| Crystal | Space group | Case | Method | Density of states within about 0.4 eV of the Fermi level [states/eV per atom] |
|---|---|---|---|---|
| Ga4Pt3RuY2 | P-4m2 | neutral Ga vacancy (V_Ga) (site 1 of 3), simulation box of 30 atoms | PBEsol | 0.514 |